DFT results

Compound, Space group, System, Theory, Remark, Result
saddle point for breaking the Al-N bond of the Al(OH)F(H2O)-NHAl(OH)2(H2O) cluster (AlN model) by the OH⁻ anion in water, -, "3 further explicit waters, etchant at 1 mol/L, hydrolysis; at this point: Al-N breaks", B3LYP-D4/C-PCM, -, aluminum–nitrogen separation along the bond to the leaving group 2.929 angstrom; magnitude of the imaginary wavenumber 94 cm⁻¹
Dy2O3, Ia-3, interstitial Ag, r2SCAN, the spin is unsure; a lower state may be missing; 4f moments left out, "unpaired-spin count for q = +3 2; unpaired-spin count for q = +2 1; unpaired-spin count for q = +1 0.0; on-site magnetic moment of Ag in the +3 charge state, integrated over the PAW sphere 0.49 Bohr magnetons; on-site magnetic moment of Ag in the +2 charge state, integrated over the PAW sphere 0.30 Bohr magnetons"
interstitial Ge near the interface of HfO2/SiO2 on Si0.75Ge0.25(001) strained to Si, -, "7.0 Å into the Si0.75Ge0.25 from interface 4, the lower (001) face of Si0.75Ge0.25 against SiO2, bonded to 2 Ge + 4 Si at charge +2, bonded to 3 Si at charge -2, Fermi level at the VBM of Si0.75Ge0.25, against Ge", HSE06, one site in one model; not converged with the cell's size; not checked against measurements, E_f (q = -2) 5.93 eV
CuInP2S6-type monolayer of AgInP2Se6, -, "polar-start relaxation, P pointing down", r2SCAN+rVV10, not checked against measurements; it has no polar well, E_VBM(K) − E_vac (top side) -5.603 eV; Γ-point CB edge position vs. top vacuum level -4.293 eV
an O vacancy with added N near the interface of amorphous SiO2 on amorphous InGaZnO4, -, 5.6 Å into the amorphous SiO2 from interface 1, HSE06, one site in one model; this method missed its lab check, "isotropic part of the 14N hyperfine tensor at the atom with the largest spin, charge state +3 46.7 MHz"
the aqueous cleavage of the Si-N bond of Si(NH2)2(OH)-N(SiH3)2 (a cluster model of silicon nitride) by H2PO4⁻, -, "3 further explicit waters, etchant at 1 mol/L, associative path", PBE0-D3(BJ)/SMD//B3LYP-D4, this method missed its lab check, "ΔG of the reactant complex vs. separated reactants (25 °C) -6.5 kJ/mol; free energy of the Si–O bond-forming transition state TS1 relative to the isolated reactants at 25 °C 30.4 kJ/mol; G_rel of the 1st intermediate (adduct, T = 25 °C, referenced to separated reactants) 24.6 kJ/mol; Gibbs free energy change from the isolated reactants to the second transition state (hydrogen transfer) at 25 °C 24.6 kJ/mol; ΔG(separated reactants → adduct Int2) at 25 °C -19.1 kJ/mol; G(TS3, H transfer) − G(isolated reactants) at 25 °C 3.5 kJ/mol"
protolysis reaction Ga(CH3)3(g) + CH3C(O)OH(g) → Ga(CH3C(O)O)(CH3)2(g) + CH4(g), -, -, ωB97X-D3(BJ), -, "d(Ga-C) for the reacting bond of reactant 1 1.97 angstrom; Ga–C Mayer bond order in the first reactant (reacting bond) 1.03; Ga partial charge in the first reactant (Hirshfeld scheme) 0.52 e; H–O bond length (reacting bond, second reactant) 0.97 angstrom; Mayer's bond order for the reacting hydrogen-oxygen bond in the second-listed reactant 0.95"
elemental silicon (Si), -, "C in an interstitial position (C_i), μ_tot(q = +1) = 1 μB, μ_tot(q = 0) = 0 μB", HSE06, -, configuration-coordinate difference ΔQ between the q = +1 and q = 0 equilibrium geometries 0.89 amu^½ Å; peak atomic displacement for the +1/0 charge-state pair 0.08 angstrom